SiO₂(101) (α-cristobalite, 4.9 single silanols/nm²), band of the O-H stretch of weakly hydrogen-bonded OH bonded to Si (the higher in wavenumber of 2 such; 2 modes per cell) at the reacting site before the step O-H* + HfCp(NMe2)3 → O-Hf(C5H5)(NMe2)2* + HNMe2, slab model with a cell area of 1.6 nm²
functional: rev-vdW-DF2
remark: not checked against measurements
IR intensity per cell from the dynamic dipole normal to the surface: 5.0 km/mol